Computed values

Task: estimate the r2SCAN+rVV10 result for V₂Cs₅Sb₂As₂ (C2/m).
Answer: E_f -0.57 eV per atom